Within RPBE, InAs in No. 216 (under hydrostatic tension) is found to have a hydrostatic stress σ_h (tension positive) at 0.8% average linear strain of 0.97 GPa, a hydrostatic stress σ_h (tension positive) at 2% average linear strain of 2.23 GPa, a hydrostatic stress σ_h (tension positive) at 4% average linear strain of 3.83 GPa, a hydrostatic stress σ_h (tension positive) at 6% average linear strain of 4.95 GPa, a hydrostatic stress σ_h (tension positive) at 8% average linear strain of 5.67 GPa and a hydrostatic stress σ_h (tension positive) at 10% average linear strain of 6.11 GPa.